Simulation summary

When I4/mmm WSi2(110) on P-4m2 Si3Ge(110) [diamond structure (100)] is calculated with r2SCAN+rVV10 (remark: this method failed a lab check: work of separation), the work of interfacial separation is 2.66 J m⁻². When Fm-3m CaS(100) on Fm-3m Rb2Se(111) is calculated with r2SCAN+rVV10 with HSE06 band edges, the valence-band offset (CaS minus Rb2Se) is -1.14 eV and the conduction-band offset (CaS minus Rb2Se) is -0.379 eV. When MgAl2S4/SnS2 bilayer is calculated with r2SCAN+rVV10 with HSE06 band edges, the conduction-band offset (MgAl2S4 minus SnS2) is 2.00 eV. When a film of LiI(110) on TiNiSn(110) is calculated with r2SCAN+rVV10 with HSE06 band edges, the valence-band offset (LiI minus TiNiSn) is -2.59 eV and the conduction-band offset (LiI minus TiNiSn) is 1.78 eV. We ran DFT (r2SCAN) on Ta5(NH2)N8 (No. 12) and found that its negative of the reaction energy with solid Cu is 0.00 eV per Cu atom and its first-step mass gain due to Cu uptake is 0.0 %. When MoP(10-10) on top of CaS(100) is calculated with r2SCAN+rVV10 (remark: this method failed a lab check: work of separation), the work of interfacial separation is 0.614 J m⁻². When TiO2(101) [I41/amd] on top of Cu2GeS3(010) is calculated with r2SCAN+rVV10, the work of interfacial separation is 0.935 J m⁻², the minimum distance across the interface d_min is 1.84 Å and the dipole potential step across the interface is -0.0491 eV. When Ba2Nb5O9(001) on top of BeTe(110) is calculated with r2SCAN+rVV10 (remark: this method failed a lab check: work of separation), the work of interfacial separation is 0.543 J m⁻². When the β-Ga2O3/β-(AlxGa1−x)2O3 (x = 0.625) heterojunction, coherently strained to (010)-oriented β-Ga2O3 is calculated with a dielectric-dependent hybrid with spin–orbit coupling, the conduction-band offset (β-Al1.25Ga0.75O3 minus β-Ga2O3) is 1.27 eV, the calculated bandgap of β-Ga2O3 is 5.04 eV and the calculated bandgap of β-Al1.25Ga0.75O3 is 6.37 eV. When the CaSnO3/AgNbO3 heterojunction, coherently strained to (001)-oriented BaHf0.25Ti0.75O3 is calculated with a dielectric-dependent hybrid with spin–orbit coupling (remark: this method failed a lab check: barrier for electrons), the conduction-band offset (AgNbO3 minus CaSnO3) is -0.894 eV. In the lab, NiSi on Si shows a Schottky barrier for electrons of 0.65 eV (n-type, local NiSi spikes in junction) and a Schottky barrier for holes of 0.45 eV (p-type). We ran r2SCAN with HSE06 band edges on the NiSi/Si(100) interface and found that its Schottky barrier height for electrons is 0.573 eV and its Schottky barrier height for holes is 0.546 eV. We ran r2SCAN+rVV10 with HSE06 band edges on a BaMoO3(100) contact on Li3Sb(100), fit 2 (remark: this method failed a lab check: a barrier's change between two metals on one substrate) and found that its Schottky barrier height for electrons is 1.02 eV and its Schottky barrier height for holes is 0.00810 eV.